ScHfP2 (R-3m)
functional: optB86b-vdW
remark: doubtful: it includes the strain energy of another functional's geometry
ΔEf: -1.47 eV/atom

rhombohedral LuBiO3 (lutetium bismuth oxide) (R3c, No. 161), (11-20)-oriented surface, 8.8 Å film
functional: HSE06 hybrid DFT
CBM depth below vacuum: 2.98 eV

Rb2GeClBr3 (Immm), (100) surface, 10.3 Å film
functional: HSE06 hybrid DFT
E_vac − E_VBM: 5.17 eV

Li2TlAsS4 (I-42m)
functional: SCAN0
calculated band gap: 3.37 eV

tetragonal Cs2IrClBr5 (1 0 0) surface (I4mm, No. 107), 11.0 Å film
functional: HSE06 hybrid DFT
remark: doubtful: it includes the strain energy of another functional's geometry
surface energy per unit area: 0.08 J/m^2

Sr5CaSn10 (Amm2)
functional: r2SCAN meta-GGA
average volume per atom: 31.1 A^3/atom

Mg2Sn2GeO8 (C2/m), (100) surface, 15.0 Å film
functional: r2SCAN meta-GGA
E_vac − E_VBM: 6.42 eV

monoclinic La-Zn-Sn compound La2Zn5Sn (P21/m, No. 11), neutral Zn on the Sn site, 32-atom cell, from the pure elements
functional: vdW-DF2
remark: doubtful: it includes the strain energy of another functional's geometry
E_f: 0.16 eV

V6RhPt (Pm-3), Ir substituting for Rh, 1 in 4
functional: PET-OMAD-S (machine-learned potential)
ΔE_sub: -0.65 eV

Sr2LaSbO6 (P21/c), neutral Sr vacancy, 40-atom cell
functional: r2SCAN meta-GGA
average outward breathing displacement of the defect's nearest neighbours: 0.245 angstrom
maximum atomic displacement in the host lattice: 0.335 angstrom

monoclinic Cd2ZnTe3 (cadmium zinc telluride) (C2, No. 5)
functional: HSE06 hybrid DFT
calculated largest energy gap near the Fermi level: 1.657 eV
calculated energy gap between occupied and unoccupied states: 1.657 eV

Pd5Se (C2/m), (100) surface, 7.7 Å film
functional: GGA-PBEsol
work function φ: 4.89 eV

orthorhombic CoGe (cobalt germanide) (Pnma, No. 62)
functional: SevenNet-l3i5 (machine-learned potential)
average volume per atom: 13.4 A^3/atom

monoclinic KAuBr3 (potassium gold bromide) (C2/m, No. 12), (1 0 0)-oriented surface, 5.4 Å film
functional: PET-OMat-S+D3(BJ) (machine-learned potential)
surface energy per unit area: 0.23 J/m^2

monoclinic FeSeO3F (P21/c, No. 14)
functional: PBEsol+DMFT
remark: not the ground state
max. long-lived d moment (PM state): 4.743 μB
instantaneous d-shell moment (maximum over sites): 4.766 μB

NaCl-type ThGe, Si replacing Ge, 1 in 16
functional: r2SCAN meta-GGA
ΔE_sub: 0.41 eV

tetragonal TiV2Sb (titanium vanadium antimonide) (P42/mmc, No. 131)
functional: HSE06 hybrid DFT
electronic density of states near the Fermi level (within about 0.4 eV): 0.824 states/eV per atom

Ni-Au-Sn compound Ni4Au2Sn7, slab cut parallel to the (001) plane, about 8 Å thick (on the ordered crystal's own axes)
functional: DFT-LDA
electronic density of states near the Fermi level (within about 0.2 eV): 0.637 states/eV per atom

monoclinic NaSO2 (0 0 1) surface (P2/c, No. 13), 5.8 Å film
functional: GGA-PBEsol
CBM depth below vacuum: 1.64 eV

tetragonal Ag2ZnSnS4 (silver zinc tin sulfide) (I-42m, No. 121), Br replacing S, 1 in 16
functional: HSE06 hybrid DFT
remark: doubtful
total spin magnetic moment of the cell: 0.500 μB
highest spin magnetic moment among all atomic sites: 0.108 μB

PtSnNb2S8 (Pm)
functional: HSEsol
electronic density of states near the Fermi level (within about 0.4 eV): 0.236 states/eV per atom

orthorhombic TaNiTe2 (tantalum nickel telluride) (Pmna, No. 53), neutral interstitial Ni, 32-atom cell, from the pure elements
functional: r2SCAN+rVV10
E_f: 0.71 eV

monoclinic InGa2Te3 (indium gallium telluride) (Cm, No. 8), 2D slab, 1 layer
functional: HSE06+D3(BJ)
remark: doubtful: it includes the strain energy of another functional's geometry
ΔEf: -0.25 eV/atom

tetragonal PbO (lead oxide) (I4/m, No. 87), neutral interstitial Pb, 24-atom cell
functional: rev-vdW-DF2
calculated largest energy gap near the Fermi level: 1.108 eV
calculated energy gap between occupied and unoccupied states: 0.000 eV
lab value: undoped PbO (phase not stated): band gap = 1.9 eV (298 K)